DFT results

Formula  Symmetry  System  lab value  Theory  Remark  Result
CuGe₂P₃  Imm2  on the lattice of CuGe2As3  unstrained CuGe2P3 (phase not stated): band gap = 0.9 eV (298 K)  PBEsol  -  calculated band gap 0.00 eV
V3Re  Fm-3m  -  -  r²SCAN  -  DOS within ~0.2 eV of E_F 0.952 states/eV per atom; ⟨v_F⟩ 4.650 10⁵ m/s; intraband plasma frequency ω_p (isotropic average) 7.155 eV; directionally averaged resistivity–mean free path product 5.546 10⁻¹⁶ Ω m²
FeRuCuAl₃  I4/mmm  -  -  PET-OMat-S (machine-learned potential)  -  bulk elastic modulus 157 GPa
AlNi₄Sb  F4̄3m  -  -  r²SCAN+rVV10  -  calculated band gap 0.00 eV
Ti2Cu2C  R-3m  on the lattice of Ti2Au2C  -  PBEsol  -  DOS within ~0.2 eV of E_F 0.560 states/eV per atom; intraband plasma frequency ω_p (isotropic average) 2.290 eV; Drude ħω_p (ab-plane component) 2.118 eV; c-axis Drude plasma frequency 2.600 eV; directionally averaged resistivity–mean free path product 23.70 10⁻¹⁶ Ω m²; basal-plane ρλ 26.06 10⁻¹⁶ Ω m²
Nb₂WTiC₄  Cm  -  -  PET-OMat-S (machine-learned potential)  -  bulk elastic modulus 267 GPa
Mn₂OsSn  F4̄3m  -  -  r²SCAN  doubtful; without LO-TO splitting  highest optical phonon frequency at Γ 232 cm^-1
MgHg3O4  P-43m  -  -  r²SCAN  without LO-TO splitting  highest optical phonon frequency at Γ 499 cm^-1